Pt3In in I4/mmm, #139, (1 0 0) surface, 8.1 Å film by HSE06 hybrid DFT -> density of states within about 0.2 eV of the Fermi energy 0.541 states/eV per atom
TaNb2O6 in P42/mnm, #136, (0 0 1) surface, 4.4 Å film by r2SCAN meta-GGA -> surface energy 1.6 J m-2
Cs2CuAuCl6 in I4/mmm, (100) surface, 7.1 Å film by r2SCAN+SOC -> surface energy 0.2 J m-2
Mg2Sc2Pd in I4/mmm, #139, (1 1 0) surface, 9.2 Å film by optB88-vdW -> work function Φ 2.9 eV
FeCo4Ni8 in C2/m, #12 by r2SCAN meta-GGA -> shortest interatomic distance 2.430 Å
Co5Se8 in F-43m, #216, (0 0 1) surface, 9.7 Å film by DFT-LDA -> work function Φ 5.3 eV
BaNiO3 in P63mc, #186, molybdenum-on-nickel substitution, 1 in 6 by r2SCAN meta-GGA -> net spin magnetization integrated over the cell 2 μB, largest local spin magnetic moment μ_spin 1.521 μB
Pd2Au3Sn2 in C2/m, #12, (1 0 0) surface, 9.2 Å film by HSE06 hybrid DFT -> work function Φ 4.6 eV
Ni8Cu in I4/mmm, #139, (1 1 0) surface, 15.6 Å film by r2SCAN meta-GGA -> surface energy 2.6 J m-2
HfRuCoAl in F-43m, #216, zinc-on-aluminum substitution, 1 in 8 by DFT-LDA -> density of states within about 0.4 eV of the Fermi energy 0.396 states/eV per atom
Ca4Au3Zn in Pmm2 by HSE06 hybrid DFT -> computed band gap Eg 0.0 eV
MnNi3Te3Se in R3m, #160 by HSE06 hybrid DFT -> computed band gap Eg 0.0 eV
Pb3SSeTe in P3m1, #156, bromine-on-selenium substitution (site 2 of 2), 1 in 6 by vdW-DF (remark: doubtful: it includes the strain energy of another functional's geometry) -> energy of substitution -0.2 eV
YPd2Au8 in C2/m, #12, (1 0 0) surface, 7.2 Å film by PET-OMAD-S (machine-learned potential) -> surface energy 1.3 J m-2
RhNi2Al3 in P4/mmm, #123, lithium-on-nickel substitution, 1 in 8 by GGA-PBEsol -> energy of substitution 0.9 eV
Ti3S in Cmcm, #63, (1 1 0) surface, 9.4 Å film by TM (remark: doubtful: it includes the strain energy of another functional's geometry) -> surface energy 2.4 J m-2
Mg4TiSiO8 in C2/m, #12, neutral oxygen self-interstitial, 28-atom cell by r2SCAN meta-GGA -> computed largest energy gap near the Fermi level 3.472 eV, computed electronic gap between occupied and empty levels 3.472 eV
TiAg4 in I4/m by vdW-DF-cx (remark: doubtful: it includes the strain energy of another functional's geometry) -> formation energy 0.0 eV per atom
Ba4GeP in P4/mmm by GGA-PBEsol (remark: doubtful: the average over energy may be far from the value at the Fermi level itself, and can even change the other way) -> density of states within about 0.4 eV of the Fermi energy 0.641 states/eV per atom
Ag3CuAl2 in P3m1, #156, zinc-on-aluminum substitution (site 2 of 2), 1 in 8 by GGA-PBEsol -> density of states within about 0.4 eV of the Fermi energy 0.272 states/eV per atom
Ca2Ta2O7 in Fd-3m, Pt substituting for Ta, 1 in 8 by r2SCAN+rVV10 -> net spin magnetization integrated over the cell 1 μB, largest local spin magnetic moment μ_spin 0.183 μB
Hf4SiN3 in P63/mmc, #194 by r2SCAN meta-GGA (remark: doubtful: the k-mesh, or the interpolation on it, may be too coarse) -> density of states within about 0.4 eV of the Fermi energy 0.356 states/eV per atom
MgIrZn in I4mm, (110) surface, 4.4 Å film by PET-OMAD-S (machine-learned potential) -> surface energy 1.4 J m-2
BaCuBSe3 in C2/m, (001) surface, 21.2 Å film by GGA-PBEsol -> ionisation energy 4.3 eV
Ga2AlNAs2 in Cm, #8, (0 1 0) surface, 7.5 Å film by r2SCAN+SOC -> computed lowest direct band-gap energy E_dir 1.716 eV
AgAlO2 in Pna21, #33, indium-on-aluminum substitution, 1 in 8 by GGA-PBEsol -> energy of substitution 4.4 eV
NiSbO4 in I41md, #109 by r2SCAN meta-GGA -> density of states within about 0.4 eV of the Fermi energy 0.119 states/eV per atom, spin polarisation in the vicinity of the Fermi level 95.11 %, largest local spin magnetic moment μ_spin 1.034 μB
Nb14VSn in P4/mmm, #123 by optB88-vdW -> density of states within about 0.4 eV of the Fermi energy 1.167 states/eV per atom
Nb5IrRh4 in P4/mmm, #123, (1 0 1) surface, 5.6 Å film by HISS -> computed band gap Eg 0.0 eV
InAlI4 in P21/m, neutral In interstitial, 24-atom cell by LAK -> computed largest energy gap near the Fermi level 2.287 eV, computed electronic gap between occupied and empty levels 0.000 eV
HfTa2Zr3GaBi2 in Amm2, #38 by DFT-LDA -> formation energy -0.2 eV per atom
InSn3, (0001) thin film, about 11 Å thick, with Ga for the outermost In by GGA-PBEsol -> avg. NN distance rNN 3.183 Å, height difference Δz between the highest and lowest atoms 8.193 Å, nearest-neighbour distance from a substitution site to the rest of the slab 3.133 Å